a-Al2O3 with 7.2 surface OH sites per nm², band of the antisymmetric deformation of CH3 bonded to Si (6 modes per cell) at the reacting site after the step O-H* + SiMe3(NMe2) → O-SiMe3* + HNMe2, cell area 1.1 nm²; PBEsol (remark: such values missed their lab check in r2SCAN+rVV10; one small patch, and a learned potential made the glass; the product may have lower forms); mean harmonic wavenumber weighted by IR intensity: 1387 cm-1
4H-SiC in P63mc, interstitial C next to interstitial N, 4H polytype, charge -1, C1 symmetry, local vibrational mode: the highest of 7, shared by the defect's N and C; RPBE at r²SCAN's lattice; harmonic wavenumber ν̃: 1293 cm-1
(001) face of silicon (2×1 structure, rest of the surface covered with H), band of the symmetric Ge-H stretch of GeH3 bonded to Ge (one mode per cell) at the reacting site after the step Ge2H6(g) → GeH3* + GeH3* (at neighbouring atoms of two dimers in one row (bare Si and bare Ge)), cell area 2.4 nm²; r²SCAN+rVV10 (remark: the product may have lower forms); band position (harmonic approximation): 2121 cm-1; anharmonic vibrational frequency in the Morse approximation: 2043 cm-1; harmonic frequency with H replaced by D: 1503 cm-1
zinc-blende GaAs in F-43m, No. 216, point defect H_i, charge -1, C3v symmetry, local vibrational mode: the highest of 2, mainly a stretch of Ga-H; HSE06 at r²SCAN's lattice; vibrational wavenumber in the harmonic approximation using a cell with 64 sites and a single k point: 1455 cm-1